In3GaSb4 [#215]
functional: DFT (r2SCAN)
energy of mixing from GaSb and InSb in the F-43m structure: 12.20 meV/atom